We ran r2SCAN+rVV10 on the (0001) facet of Au3BS3 in #164 and found that its surface formation energy is 0.13 J/m^2. When the (001) surface of HoScPd in Pnma is calculated with DFT (r2SCAN), the WF is 2.81 eV. When Mo2IrB2 in Pnnm is calculated with DFT (r2SCAN), the E_f is -0.43 eV atom⁻¹. We ran r2SCAN+rVV10 on ZnMgGe2As4 in #17 and found that its computed E_gap is 0.85 eV. When Au3Lu3Sb4 in #220 is calculated with hybrid DFT (HSE06), the computed smallest valence-to-conduction band separation at the same k-point is 1.18 eV and the computed electronic band gap Eg with SOC included is 0.92 eV. When DyNaS2 in #166 is calculated with r2SCAN+rVV10, the mass per unit volume is 4.67 g/cm3 and the E_hull (compound itself excluded from the hull) is -142 meV/atom. When Ba2MoO5 in P212121 is calculated with r2SCAN+U, the cell volume per atom is 15.4 A^3/atom. When Mn3Sb in #139 is calculated with DFT (r2SCAN), the mass per unit volume is 7.41 g/cm3, the E_hull (compound itself excluded from the hull) is 57 meV/atom, the crystal binding energy relative to isolated atoms is 3.13 eV atom⁻¹ and the density of states at the Fermi level is 0.46 per eV per atom. We ran DFT (r2SCAN) on V6PtZn in Pm-3 and found that its incompressibility is 169 GPa. We ran r2SCAN+U with independent particles and r2SCAN+U's gap, at long wavelengths on Sc3VO6 in R-3 and found that its zero-frequency birefringence at the independent-particle level is 0.013 and its index of refraction n(λ → ∞) at the independent-particle level is 2.15. When BiThLaTe in #129 is calculated with DFT (r2SCAN), the cell volume per atom is 30.9 A^3/atom. We ran DFT (r2SCAN) on AlGa3O6 in #146 and found that its E_f is -2.36 eV atom⁻¹. When TaSnS2 in #194 is calculated with r2SCAN+rVV10, from the optical spectrum, the plasma frequency of the conduction electrons is 4.34 eV. When Lu2NiB3C3Bi in #146 is calculated with DFT (r2SCAN), the magnetic moment is 0.00 Bohr magnetons per atom. When Mn7Sr8O22 in #64 (temperature: 300) is calculated with Boltzmann equation in r2SCAN+U, the mean fractional phonon linewidth ⟨Γ/ω⟩ at T = 300 K from r²SCAN+U is 3.0 % and the proportion of κ_lat due to intermode phonon tunnelling at 300 K (Boltzmann transport, r²SCAN+U) is 42.25 %. When Cu2NaCs3Si3Te9 in #198 (temperature: 300) is calculated with Boltzmann equation in PET-MAD, on a structure that the potential relaxed and DFT didn't, the average phonon broadening relative to mode frequency at 300 K from the BTE with a machine-learning force field is 11.61 %. We ran DFT (r2SCAN) on the (100) facet of CuTlO in #62 and found that its valence band maximum below the vacuum level is 4.11 eV. When CrB-type YGe is calculated with DFT (r2SCAN), the computed E_gap is 0.00 eV. In experiments on it, the band gap is 0 eV (metallic, no gap). We ran hybrid DFT (HSE06) on K2SeS4 in P41212 and found that its computed smallest valence-to-conduction band separation at the same k-point is 2.36 eV. We ran DFT (r2SCAN) on BeNbB in #194 and found that its mass per unit volume is 6.20 g/cm3, its E_hull (compound itself excluded from the hull) is 12 meV/atom, its crystal binding energy relative to isolated atoms is 6.16 eV atom⁻¹ and its density of states at the Fermi level is 0.12 per eV per atom. When PtMgTeO6 in #102 (temperature: 300) is calculated with DFT (r2SCAN), the κL,c(300 K) from DFT (r2SCAN) + phonon BTE is 34.91 W/m-K. When Th4C3As in #166 is calculated with DFT (r2SCAN), the cell volume per atom is 21.3 A^3/atom. We ran hybrid DFT (HSE06) on Pa2MgO6 in #15 and found that its computed smallest valence-to-conduction band separation at the same k-point is 4.91 eV, its mass per unit volume is 8.70 g/cm3 and its E_hull (compound itself excluded from the hull) is -20 meV/atom. When AgNO3 in R3c is calculated with HSE06+D3, the E_f is -0.24 eV atom⁻¹. Experimentally, AgNO3 (Pbca) has a formation enthalpy of -30.1 kcal/mol.